[HSE06] HfZrO4 in Pc, (W_Hf + Y_Hf) complex, polar orthorhombic phase, Hf and Zr in alternate (001) planes, charge 0, spin 1/2, about C1 symmetry, nucleus: O with 1 W at 1.89 Å, 1 Zr at 2.21 Å and 1 Y at 2.35 Å, 1.89 Å from the atom with the most spin: principal ¹⁷O hyperfine value (smallest in size) = 8.70 MHz, principal ¹⁷O hyperfine value (middle in size) = 12.2 MHz, principal ¹⁷O hyperfine value (largest in size) = -23.7 MHz, core-polarization part of the isotropic ¹⁷O hyperfine coupling = 6.32 MHz
[HSE06] MgO in Fm-3m, Al on Mg's site next to Ti on Mg's site, charge 0, spin 3/2, about C2v symmetry, nucleus: O with 1 Al at 1.91 Å, 4 Mg at 2.02 to 2.33 Å and 1 Ti at 2.23 Å, 2.23 Å from the atom with the most spin, mean of 2 alike: principal ¹⁷O hyperfine value (smallest in size) = -3.05 MHz, principal ¹⁷O hyperfine value (middle in size) = -5.55 MHz, principal ¹⁷O hyperfine value (largest in size) = -6.47 MHz, core-polarization part of the isotropic ¹⁷O hyperfine coupling = 0.67 MHz
[HSE06] antiferrodistortive SrTiO3, Mo_Ti defect, charge 0, spin 1, about C4h symmetry, nucleus: O with 1 Ti at 1.88 Å, 1 Mo at 2.02 Å and 4 Sr at 2.78 to 2.80 Å, 2.02 Å from the atom with the most spin, mean of 2 alike (remark: some of the distortion may be the host's own): principal ¹⁷O hyperfine value (smallest in size) = 2.46 MHz, principal ¹⁷O hyperfine value (middle in size) = 2.46 MHz, principal ¹⁷O hyperfine value (largest in size) = 5.81 MHz, core-polarization part of the isotropic ¹⁷O hyperfine coupling = 0.85 MHz
[HSE06] monoclinic HfO2 in P21/c, Al on Hf's site next to W on Hf's site, charge 0, spin 1/2, about C1 symmetry, nucleus: O with 1 W at 2.16 Å, 2 Hf at 2.16 to 2.37 Å, 1 Al at 2.18 Å and 1 O at 2.47 Å, 2.16 Å from the atom with the most spin: principal ¹⁷O hyperfine value (smallest in size) = 2.75 MHz, principal ¹⁷O hyperfine value (middle in size) = 6.28 MHz, principal ¹⁷O hyperfine value (largest in size) = -7.39 MHz, core-polarization part of the isotropic ¹⁷O hyperfine coupling = 0.81 MHz
[HSE06] hexagonal La2O3 in P-3m1, Mn on La's site, charge +2, spin 1, about C3v symmetry, nucleus: O with 1 Mn at 1.68 Å and 3 La at 2.72 to 2.85 Å, 1.68 Å from the atom with the most spin, mean of 3 alike: principal ¹⁷O hyperfine value (smallest in size) = -0.29 MHz, principal ¹⁷O hyperfine value (middle in size) = 12.7 MHz, principal ¹⁷O hyperfine value (largest in size) = -23.7 MHz, core-polarization part of the isotropic ¹⁷O hyperfine coupling = 1.95 MHz
[HSE06] α-Al2O3 in R-3c, (La_Al + Zn_Al) complex, charge 0, spin 1/2, about C1 symmetry, nucleus: O with 2 Al at 1.87 to 1.91 Å, 1 Zn at 2.06 Å, 1 O at 2.14 Å and 1 La at 2.19 Å, 2.14 Å from the atom with the most spin: principal ¹⁷O hyperfine value (smallest in size) = -18.5 MHz, principal ¹⁷O hyperfine value (middle in size) = -19.5 MHz, principal ¹⁷O hyperfine value (largest in size) = -196 MHz, core-polarization part of the isotropic ¹⁷O hyperfine coupling = 49.4 MHz
[HSE06] cubic Y2O3 in Ia-3, (F_O + Ge_Y) complex, charge -1, spin 1/2, on the Y site with 6 O at a mean 2.28 Å, about C1 symmetry, nucleus: O with 1 Ge at 1.92 Å and 3 Y at 2.26 to 2.42 Å, 1.92 Å from the atom with the most spin: principal ¹⁷O hyperfine value (smallest in size) = 2.47 MHz, principal ¹⁷O hyperfine value (middle in size) = 2.70 MHz, principal ¹⁷O hyperfine value (largest in size) = -18.2 MHz, core-polarization part of the isotropic ¹⁷O hyperfine coupling = 4.81 MHz
[HSE06] HfSiO4 in I41/amd, B on Si's site next to Si on Hf's site, charge -2, spin 1/2, about Cs symmetry, nucleus: O with 1 B at 1.54 Å, 1 Si at 1.75 Å and 1 Hf at 2.20 Å, 1.75 Å from the atom with the most spin, mean of 2 alike: principal ¹⁷O hyperfine value (smallest in size) = -9.51 MHz, principal ¹⁷O hyperfine value (middle in size) = -9.83 MHz, principal ¹⁷O hyperfine value (largest in size) = -27.0 MHz, core-polarization part of the isotropic ¹⁷O hyperfine coupling = 4.17 MHz
[HSE06] zircon-type ZrSiO4, (N_O + P_Si) complex, charge +1, spin 1/2, about Cs symmetry, nucleus: O with 1 P at 1.54 Å and 2 Zr at 2.20 to 2.42 Å, 2.43 Å from the atom with the most spin: principal ¹⁷O hyperfine value (smallest in size) = 3.46 MHz, principal ¹⁷O hyperfine value (middle in size) = 4.01 MHz, principal ¹⁷O hyperfine value (largest in size) = -6.96 MHz, core-polarization part of the isotropic ¹⁷O hyperfine coupling = 2.88 MHz
[HSE06] monoclinic ZrO2 in P21/c, Si on Zr's site next to Y on Zr's site, charge 0, spin 1/2, about C1 symmetry, nucleus: O with 3 Zr at 2.12 to 2.27 Å and 1 O at 2.18 Å, with the most spin (remark: a lower, rearranged state exists): principal ¹⁷O hyperfine value (smallest in size) = 59.7 MHz, principal ¹⁷O hyperfine value (middle in size) = 60.1 MHz, principal ¹⁷O hyperfine value (largest in size) = -235 MHz, core-polarization part of the isotropic ¹⁷O hyperfine coupling = 85.1 MHz
[HSE06] rutile SnO2, (Al_Sn + N_O) complex, charge -1, spin 1/2, about C2v symmetry, nucleus: O with 1 Al at 1.97 Å and 2 Sn at 2.04 to 2.05 Å, 2.79 Å from the atom with the most spin, mean of 4 alike: principal ¹⁷O hyperfine value (smallest in size) = -0.60 MHz, principal ¹⁷O hyperfine value (middle in size) = -0.70 MHz, principal ¹⁷O hyperfine value (largest in size) = -7.19 MHz, core-polarization part of the isotropic ¹⁷O hyperfine coupling = 1.52 MHz
[HSE06] α-quartz SiO2 in P3221, Te on O's site, charge +1, spin 1/2, about C1 symmetry, nucleus: O with 2 Si at 1.60 to 1.62 Å, 3.07 Å from the atom with the most spin: principal ¹⁷O hyperfine value (smallest in size) = -2.33 MHz, principal ¹⁷O hyperfine value (middle in size) = -2.61 MHz, principal ¹⁷O hyperfine value (largest in size) = -12.4 MHz, core-polarization part of the isotropic ¹⁷O hyperfine coupling = 2.39 MHz
[HSE06] α-quartz GeO2 in P3121, F on O's site next to Y on Ge's site, charge -1, spin 1/2, about C1 symmetry, nucleus: O with 2 Ge at 1.74 to 1.77 Å, 3.41 Å from the atom with the most spin (remark: this charge is never the stable one): principal ¹⁷O hyperfine value (smallest in size) = -12.3 MHz, principal ¹⁷O hyperfine value (middle in size) = -12.3 MHz, principal ¹⁷O hyperfine value (largest in size) = -15.0 MHz, core-polarization part of the isotropic ¹⁷O hyperfine coupling = 0.32 MHz
[HSE06] rutile TiO2 in P42/mnm, Cr_Ti defect, charge +1, spin 1/2, about C1 symmetry, nucleus: O with 1 Cr at 1.90 Å and 2 Ti at 1.92 to 2.07 Å, 1.9 Å from the atom with the most spin: principal ¹⁷O hyperfine value (smallest in size) = 5.93 MHz, principal ¹⁷O hyperfine value (middle in size) = -8.00 MHz, principal ¹⁷O hyperfine value (largest in size) = 12.8 MHz, core-polarization part of the isotropic ¹⁷O hyperfine coupling = -1.21 MHz
[HSE06] wurtzite ZnO in P63mc, Cu on Zn's site next to Mg on Zn's site, charge +1, spin 1, about C1 symmetry, nucleus: O with 1 Cu at 1.89 Å and 3 Zn at 2.03 to 2.04 Å, 1.89 Å from the atom with the most spin: principal ¹⁷O hyperfine value (smallest in size) = -2.74 MHz, principal ¹⁷O hyperfine value (middle in size) = -8.35 MHz, principal ¹⁷O hyperfine value (largest in size) = -67.1 MHz, core-polarization part of the isotropic ¹⁷O hyperfine coupling = 19.5 MHz
[HSE06] monoclinic Ga2O3, (Cl_O + Li_Ga) complex, charge 0, spin 1/2, on the Ga site with 4 O at a mean 1.84 Å and the O site with 3 Ga at a mean 1.91 Å, about C1 symmetry, nucleus: O with 1 Li at 1.88 Å and 2 Ga at 1.89 to 2.00 Å, with the most spin: principal ¹⁷O hyperfine value (smallest in size) = 61.8 MHz, principal ¹⁷O hyperfine value (middle in size) = 64.4 MHz, principal ¹⁷O hyperfine value (largest in size) = -306 MHz, core-polarization part of the isotropic ¹⁷O hyperfine coupling = 105 MHz
[HSE06] InGaZnO4 in P2/m, (V_O + V_O) complex, Ga and Zn ordered in rows, charge +1, spin 1/2, on the O site with 3 In and 1 Zn at a mean 2.12 Å and the O site with 3 In and 1 Zn at a mean 2.12 Å, about C2h symmetry, nucleus: O with 1 Ga at 1.95 Å and 3 In at 2.18 to 2.26 Å, 2.18 Å from the atom with the most spin, mean of 4 alike (remark: this charge is never the stable one): principal ¹⁷O hyperfine value (smallest in size) = -15.9 MHz, principal ¹⁷O hyperfine value (middle in size) = -17.2 MHz, principal ¹⁷O hyperfine value (largest in size) = -30.3 MHz, core-polarization part of the isotropic ¹⁷O hyperfine coupling = 2.88 MHz
[HSE06] c-In2O3, Os_In defect, charge +2, spin 3/2, on the In site with 6 O at a mean 2.18 Å, about S6 symmetry, nucleus: O with 4 In at 2.16 to 2.21 Å, 4.49 Å from the atom with the most spin, mean of 6 alike: principal ¹⁷O hyperfine value (smallest in size) = 0.02 MHz, principal ¹⁷O hyperfine value (middle in size) = -0.23 MHz, principal ¹⁷O hyperfine value (largest in size) = -0.64 MHz, core-polarization part of the isotropic ¹⁷O hyperfine coupling = 0.13 MHz